First-principles data

A sheet of In2SeS (P63mc) (2 layers thick) was studied in PBE+D3(BJ), where its average nearest-neighbor distance equals 2.596 angstrom, its thickness t measured between outermost atomic centres equals 13.53 angstrom and its mean interlayer spacing ⟨d⟩ equals 8.249 angstrom. Within WC, MgMnS2(010) surface (Cm) (7.3 Å slab) (remark: not the ground state) is found to have a maximum local spin moment of 4.046 μ_B. GaAl4Sb5 (Imm2) was studied in DFT-LDA, where its theoretical energy band gap equals 0.8 eV. In experiments on Al0.8Ga0.2Sb (alloy, F-43m), the band gap is 1.49 eV (300 K, cast ingot, p-type 8.6e17 to 2.8e18 cm-3, optical). A sheet of InSb3Te6 (Cm) (2 layers thick) was studied in PBE+D3 (remark: doubtful), where its valence band maximum below the vacuum level equals 4.5 eV. Y substituting for Mg (site 2 of 2) in Mg2CdZn2O5 (Cm) (16.7% Y) was studied in mBJ, where its theoretical maximum gap around the Fermi energy equals 2.596 eV and its theoretical HOMO-LUMO energy gap ΔEHL equals 0.000 eV. Within DFT (PBE), Ni4CuAgTe8 (F-43m) (remark: doubtful: it includes the strain energy of another functional's geometry) is found to have a ΔHf of -0.2 eV atom⁻¹. Within WC, InGaSSe (R3m) is found to have a theoretical direct band gap of 0.471 eV. Within DFT (PBEsol), Fe3Sn(110) surface (Fm-3m) (6.3 Å slab) is found to have a D(E) averaged from about 0.2 eV below to about 0.2 eV above EF of 0.964 states/eV per atom, a spin polarization near the Fermi level of -43.63 % and a maximum local spin moment of 2.538 μ_B. Within r2SCAN meta-GGA, a Pb-for-Al substitution (site 1 of 2) in InGaAl2P4 (R3m) (1 out of 8) is found to have a substitutional energy of 2.7 eV. Within SevenNet-0 (machine-learned potential), the (11-20) surface of CaFCl (P63/mmc) (7.8 Å film) is found to have a surface energy per unit area of 0.5 J m-2. NiAgIn3 (P3m1) was studied in MACE-MPA-0 (machine-learned potential), where its softest optical mode frequency at q = 0 (negative if unstable) equals 70.42 cm^-1. LaYAl2O6 (R32) was studied in SevenNet-0 (machine-learned potential), where its maximum zone-centre phonon frequency ω_max of the modelled cell equals 728.2 cm^-1.